* GeSi5N8 (Pm), neutral N vacancy (site 6 of 8), 28-atom cell: AM05 (remark: doubtful) net spin moment of the cell 0.001 μB, largest spin moment on one atom 0.000 μB